| formula | space group | functional | result |
|---|---|---|---|
| BiNa2Sn2 | Cmmm | r2SCAN+rVV10, with independent particles | imaginary part of the film's refractive index at 193 nm 1.96; index of refraction of the film at 193 nm 0.70 |
| BiO3Sr | P21/c | r2SCAN with the gap of HSE06, with independent particles | imaginary part of the film's refractive index at 193 nm 0.81; index of refraction of the film at 193 nm 2.33 |
| perovskite NdO3Rh | - | r2SCAN with the gap of HSE06, with independent particles | imaginary part of the film's refractive index at 193 nm 0.93; index of refraction of the film at 193 nm 2.43 |
| CaO4Pd3 | Pm-3n | r2SCAN, with independent particles | imaginary part of the film's refractive index at 193 nm 1.34; index of refraction of the film at 193 nm 1.85; thickness for OD 3 at 193 nm 79 nm |